| crystal | symmetry | case | theory | remark | result |
|---|---|---|---|---|---|
| Nb2Be3Si | Fmmm | - | DFT-r2SCAN | - | magnetic moment 0.00 μB/atom |
| rhombohedral Li₁₂Ag₆In | R3̄, #148 | - | DFT-r2SCAN | - | bulk modulus K 34 GPa |
| Ho2MgGe2 | P4/mbm | (110) surface | DFT-r2SCAN | - | E_vac − E_F 3.40 eV |
| rhombohedral LaAlO3 | R-3c | - | DFT-r2SCAN | no self-trapped carrier was found | self-trapping energy E_ST for electrons 0.00 eV |
| half-Heusler TiFeSb | - | - | DFT-r2SCAN | - | rigidity modulus 65 GPa; modulus of elasticity 160 GPa |
| monoclinic Rb₃Au₃I₈ | C2/c, #15 | - | r2SCAN+rVV10 | - | enthalpy of formation -0.79 eV per atom |
| Pd3Te4 | C2/m | - | r2SCAN+rVV10 | - | elongation of the Wulff polyhedron 1.15; Wulff shape flatness 1.278; Wulff area ratio A_{hkl}/A_total for the dominant form 22 %; ⟨γ⟩_Wulff 0.55 J/m^2; formation energy at a particle size of 5 nm -0.249 eV per atom; ECS sphericity 0.92 |
| Cu2MgSnTe4 | I-42m | - | r2SCAN+rVV10 | - | enthalpy of formation -0.36 eV per atom |
| orthorhombic Sc₅Ge₂Te₂ | Cmce, #64 | - | r2SCAN+rVV10 | the magnetic order is undecided | magnetic moment 0.22 μB/atom |
| triclinic TiBe₈Si₇As₄P₁₂ | P1, #1 | - | DFT-HSE06 | - | computed E_gap with SO coupling 1.69 eV; crystal density 2.96 g/cm3; signed distance to the hull of all other phases (positive above) 65 meV/atom |
| spinel NiRh₂S₄ | - | - | DFT-r2SCAN | - | mean atomic volume 16.2 Å3/atom |
| tetragonal Hf₃Si | P4₂/n, #86 | - | DFT-r2SCAN | - | elongation of the Wulff polyhedron 1; Wulff shape flatness 1.01; Wulff area ratio A_{hkl}/A_total for the dominant form 21 %; ⟨γ⟩_Wulff 2.131 J/m^2; formation energy at a particle size of 5 nm -0.228 eV per atom; ECS sphericity 0.97 |
| KMgP | P4/nmm | - | HSE06+D3 | - | mean atomic volume 23.2 Å3/atom |
| orthorhombic Cs₂MnTe₂ | Ibam, #72 | - | r2SCAN+rVV10 | - | elongation of the Wulff polyhedron 1.76; Wulff shape flatness 1.23; Wulff area ratio A_{hkl}/A_total for the dominant form 34 %; ⟨γ⟩_Wulff 0.26 J/m^2; formation energy at a particle size of 5 nm -1.025 eV per atom; ECS sphericity 0.87 |
| CaAgAsO4 | Pnma | - | DFT-r2SCAN | - | mean atomic volume 14.8 Å3/atom |
| rhombohedral CaVO₂ | R3̄m, #166 | - | r2SCAN+rVV10 | - | mean atomic volume 11.3 Å3/atom |